Formula & Space group & System & Method & Remark & Quadrupole coupling constant C_Q(²⁷Al) [MHz] & N↑ − N↓ in the atom's Voronoi cell [electrons] \\
\hline
2H-AlN & - & scandium–boron defect pair (Sc_Al–B_Al), charge -1, spin 1/2, about C1 symmetry, nucleus: Al with 4 N at 1.82 to 1.90 Å, 3.25 Å from the atom with the most spin & r2SCAN on HSE06 geometries & - & -4.29 & 0.012 \\
alpha-Al2O3 & R-3c & S on O's site, charge +1, spin 1/2, about C2 symmetry, nucleus: Al with 5 O at 1.77 to 2.09 Å and 1 S at 2.28 Å, 2.28 Å from the atom with the most spin, mean of 2 alike & DD-PBE0 on HSE06 geometries & this charge is never the stable one & -7.30 & 0.016 \\